Simulation summary

At the HSE06 on r²SCAN geometries level, a Ga atom (bonded to 4 O; 2.92 Å from the defect) at an O vacancy (charge 0; the missing O was bonded to 2 In and 1 Ga; nearest metals Ga at 1.8 Å, In at 1.8 Å, In at 2.7 Å, Ga at 2.9 Å and Zn at 3.3 Å) in low-density amorphous structure of InGaZnO4 at 5.53 grams per cubic centimetre (remark: such values missed their lab check; a learned potential made the glass) shows a ⁷¹Ga quadrupolar coupling constant C_Q of 13.4 MHz.
At the HSE06 on r²SCAN geometries level, a Ga atom (bonded to 5 O at 1.81 to 2.04 Å) in amorphous In-Ga-Zn oxide (In:Ga:Zn = 1:3:2) (defect-free, quenched sample 7) (remark: such values missed their lab check; a learned potential made the glass) shows a ⁷¹Ga quadrupolar coupling constant C_Q of -15.8 MHz.
At the HSE06 on r²SCAN geometries level, a Ga atom (bonded to 5 O; 4.00 Å from the defect) at interstitial H (charge -1; as a hydroxyl; nearest metals Ga at 2.5 Å, In at 2.7 Å, Ga at 2.8 Å, In at 3.1 Å and Ga at 3.3 Å) in non-crystalline In-Ga oxide of metal composition In:Ga = 1:1 (remark: such values missed their lab check; a learned potential made the glass; it may ionize in a larger cell; metals trap two of the electrons, and in HSE06 such forms are almost never as stable as charge +1; includes a lasting rearrangement of the glass) shows a ⁷¹Ga quadrupolar coupling constant C_Q of -8.7 MHz.
At the LAK on r²SCAN geometries level, a Ga atom (with a share of the trapped electrons; neighbours O at 1.91, 1.91 and 1.92 Å; nearest metal Zn at 2.44 Å; 2.84 Å from the defect) at interstitial H (charge -1; as a hydroxyl; nearest metals Zn at 2.3 Å, Ga at 2.5 Å, In at 2.5 Å, Zn at 2.7 Å and Ga at 2.8 Å) in amorphous indium gallium zinc oxide with an atomic ratio of In:Ga:Zn = 4:1:1 (remark: such values missed their lab check; a learned potential made the glass; it may ionize in a larger cell; metals trap two of the electrons, and in HSE06 such forms are almost never as stable as charge +1; the sign means little, as η is near 1) shows a ⁷¹Ga quadrupolar coupling constant C_Q of -22.6 MHz and an asymmetry parameter of the nuclear quadrupole interaction of 0.96.
At the DFT (r2SCAN) level, a Ga atom (bonded to 4 O at 1.82 to 1.87 Å) in amorphous indium gallium zinc oxide with an atomic ratio of In:Ga:Zn = 2:1:1 (pristine, quenched model 2) (remark: such values missed their lab check; a learned potential made the glass) shows a ⁷¹Ga quadrupolar coupling constant C_Q of -11.7 MHz and an asymmetry parameter of the nuclear quadrupole interaction of 0.36.
At the HSE06 on r²SCAN geometries level, a Ga atom (neighbours O at 1.82, 1.83, 1.85 and 1.91 Å; nearest metal Ga at 2.91 Å; 2.4 Å from the defect) at interstitial H (charge +1; as a hydroxyl; nearest metals Ga at 2.4 Å, Ga at 2.6 Å, In at 2.8 Å, Zn at 3.1 Å and In at 3.3 Å) in amorphous In-Ga-Zn oxide (In:Ga:Zn = 1:1:2) (remark: such values missed their lab check; a learned potential made the glass) shows a ⁷¹Ga quadrupolar coupling constant C_Q of 18.1 MHz and an asymmetry parameter of the nuclear quadrupole interaction of 0.07.
According to LAK on r²SCAN geometries, a Ga atom (bonded to 4 O; 3.79 Å from the defect) at interstitial H (charge -1; as H on metal; nearest metals Ga at 1.7 Å, Ga at 2.0 Å, Ga at 2.5 Å, Zn at 2.9 Å and Ga at 3.1 Å) in non-crystalline Ga-Zn oxide of metal composition Ga:Zn = 5:1 (remark: such values missed their lab check; a learned potential made the glass; usually not the lowest form at this charge) has a ⁷¹Ga quadrupolar coupling constant C_Q of 14.1 MHz.
At the LAK on r²SCAN geometries level, a Ga atom (bonded to 4 O and 1 H; to 4 O without the defect; 1.94 Å from the defect) at interstitial H (charge -1; as H on metal; nearest metals In at 1.8 Å, Ga at 1.9 Å, Ga at 3.2 Å, In at 3.3 Å and Ga at 3.7 Å) in amorphous In-Ga oxide (In:Ga = 1:2) (remark: such values missed their lab check; a learned potential made the glass; usually not the lowest form at this charge) shows a ⁷¹Ga quadrupolar coupling constant C_Q of 12.2 MHz.
According to LAK on r²SCAN geometries, a Ga atom (bonded to 4 O; 3.40 Å from the defect) at interstitial H (charge +1; as a hydroxyl; nearest metals Ga at 2.5 Å, Ga at 2.6 Å, Ga at 2.9 Å, Ga at 3.0 Å and Ga at 3.3 Å) in amorphous Ga2O3 (remark: such values missed their lab check; a learned potential made the glass) has a ⁷¹Ga quadrupolar coupling constant C_Q of 18.6 MHz.
According to DFT (r2SCAN), a Ga atom (bonded to 5 O; 3.81 Å from the defect) at interstitial H (charge -1; as a hydroxyl; nearest metals Zn at 2.4 Å, Zn at 2.5 Å, In at 2.7 Å, Zn at 2.9 Å and Zn at 3.3 Å) in amorphous indium gallium zinc oxide with an atomic ratio of In:Ga:Zn = 5:1:6 (remark: such values missed their lab check; a learned potential made the glass; it may ionize in a larger cell; metals trap two of the electrons, and in HSE06 such forms are almost never as stable as charge +1) has a ⁷¹Ga quadrupolar coupling constant C_Q of -21.4 MHz and an asymmetry parameter of the nuclear quadrupole interaction of 0.75.
According to LAK on r²SCAN geometries, a Ga atom (bonded to 4 O; 3.96 Å from the defect) at an O vacancy holding one H (charge +1; as H on metal; the missing O was bonded to 1 Ga and 3 Zn; nearest metals Zn at 1.7 Å, Zn at 1.9 Å, Zn at 2.1 Å, Ga at 2.7 Å and In at 3.5 Å) in amorphous indium gallium zinc oxide with an atomic ratio of In:Ga:Zn = 1:2:1 (remark: such values missed their lab check; a learned potential made the glass) has a ⁷¹Ga quadrupolar coupling constant C_Q of 13.0 MHz.
At the LAK on r²SCAN geometries level, a Ga atom (bonded to 4 O at 1.84 to 1.89 Å) in amorphous indium gallium zinc oxide with an atomic ratio of In:Ga:Zn = 2:2:1 (pristine, quenched model 8) (remark: such values missed their lab check; a learned potential made the glass; the sign means little, as η is near 1) shows a ⁷¹Ga quadrupolar coupling constant C_Q of 16.1 MHz.
At the DFT (r2SCAN) level, a Ga atom (with a share of the trapped electrons; neighbours O at 1.89 and 1.90 Å; H at 1.58 Å; nearest metal Ga at 2.40 Å; 1.3 Å from the defect) at an O vacancy holding one H (charge -1; as H on metal; the missing O was bonded to 2 Ga and 1 Zn; nearest metals Ga at 1.3 Å, Ga at 2.0 Å, Zn at 2.1 Å, Ga at 3.1 Å and Ga at 3.3 Å) in non-crystalline Ga-Zn oxide of metal composition Ga:Zn = 2:1 (remark: such values missed their lab check; a learned potential made the glass; metals trap two of the electrons, and in HSE06 such forms are almost never as stable as charge +1) shows a ⁷¹Ga quadrupolar coupling constant C_Q of -21.0 MHz and an asymmetry parameter of the nuclear quadrupole interaction of 0.89.
At the LAK on r²SCAN geometries level, a Ga atom (bonded to 5 O at 1.87 to 2.03 Å) in non-crystalline In-Ga oxide of metal composition In:Ga = 1:5 (pristine, quenched model 2) (remark: such values missed their lab check; a learned potential made the glass) shows a ⁷¹Ga quadrupolar coupling constant C_Q of 9.2 MHz.
According to HSE06 on r²SCAN geometries, a Ga atom (bonded to 4 O; 3.38 Å from the defect) at an O vacancy (charge 0; the missing O was bonded to 1 Ga and 2 Zn; nearest metals Ga at 1.5 Å, Zn at 1.7 Å, Zn at 1.7 Å, Zn at 3.4 Å and Zn at 3.4 Å) in amorphous indium gallium zinc oxide with an atomic ratio of In:Ga:Zn = 1:1:4 (remark: such values missed their lab check; a learned potential made the glass; the sign means little, as η is near 1) has a ⁷¹Ga quadrupolar coupling constant C_Q of -8.5 MHz.